{"compound": "ScGaAl2N4", "space_group": "No. 111", "method": "LDA (VWN)", "calculated smallest direct gap [eV]": 3.392}
{"compound": "palladium diphosphide (PdP2)", "space_group": "No. 15", "system": "+1% biaxial strain in the (001) plane", "method": "DFT-LDA", "lowest optical phonon at the zone centre (negative if imaginary) [cm⁻¹]": 119.1}